When ordered W0.375Mo0.625 in P4mm is calculated with PET-MAD-S 1.6 (machine-learned potential), the E_f is 0.0 eV atom⁻¹.
When TiNb2MoN4 in Pmm2 is calculated with PBEsol, the E_f is -1.3 eV atom⁻¹.